DFT results

Within r²SCAN, Lu2Be17 (space group R-3m) is found to have a bulk modulus of 113 GPa. monoclinic Cu2SiTe3 (space group Cc, monoclinic) was studied in r²SCAN+rVV10, where its bulk modulus equals 62 GPa. Within r²SCAN+U, tetragonal CuNiMnO4 (copper nickel manganese oxide) (space group P4_122, tetragonal) is found to have a bulk modulus of 181 GPa. cubic Fe2PtSi (iron platinum silicide) (space group F-43m, cubic) was studied in r²SCAN, where its bulk modulus equals 212 GPa. L10 ZnPt (space group P4/mmm, tetragonal) was studied in PBEsol, where its bulk modulus equals 205 GPa. Within r²SCAN, trigonal KSi18C18H12Br (space group P312, trigonal) is found to have a bulk modulus of 52 GPa. triclinic InCuAsO3I (space group P-1, triclinic) was studied in r²SCAN+rVV10, where its bulk modulus equals 33 GPa. Within r²SCAN, tetragonal Al14Sr12O32Te (space group I-4, tetragonal) is found to have a bulk modulus of 94 GPa. Ca2Y3Ge3 (space group P63/mcm) was studied in PBEsol, where its bulk modulus equals 61 GPa. tetragonal intermetallic Zr6Ni7Sn6 (space group P-4m2, tetragonal) was studied in r²SCAN, where its bulk modulus equals 136 GPa. orthorhombic Sr8Ca7PdO16 (strontium calcium palladium oxide) (space group Cmcm, orthorhombic) was studied in r²SCAN, where its bulk modulus equals 98 GPa. Within r²SCAN, orthorhombic Zr3GeO (space group Cmcm, orthorhombic) is found to have a bulk modulus of 159 GPa. Within r²SCAN+rVV10, tetragonal PtTe (platinum telluride) (space group P4_2/mmc, tetragonal) is found to have a bulk modulus of 99 GPa. Within r²SCAN, triclinic GeAs (space group P-1, triclinic) is found to have a bulk modulus of 17 GPa. orthorhombic Ba16Ru3O20 (barium ruthenium oxide) (space group Immm, orthorhombic) was studied in r²SCAN, where its bulk modulus equals 86 GPa. Within r²SCAN, monoclinic Mg7Ge9O24 (space group P2, monoclinic) is found to have a bulk modulus of 118 GPa. tetragonal Mn5Ge4O18 (space group P-42_1m, tetragonal) was studied in r²SCAN, where its bulk modulus equals 255 GPa. hexagonal CaZnGe (calcium zinc germanide) (space group P6_3/mmc, hexagonal) was studied in PBEsol, where its bulk modulus equals 55 GPa. Within r²SCAN, Zr2N2Po (space group P42/nmc) is found to have a bulk modulus of 112 GPa. cubic Zr3Pd3Sb4 (zirconium palladium antimonide) (space group I-43d, cubic) was studied in r²SCAN, where its bulk modulus equals 123 GPa. Y3PdAu (space group R3) was studied in r²SCAN, where its bulk modulus equals 72 GPa. triclinic AlMn4Si3N8 (space group P1, triclinic) was studied in r²SCAN, where its bulk modulus equals 186 GPa. Fe2TeO6 (space group P42/mnm) was studied in r²SCAN, where its bulk modulus equals 200 GPa. Within r²SCAN+D4, Sc2TaS6 (space group P-31m) is found to have a bulk modulus of 39 GPa.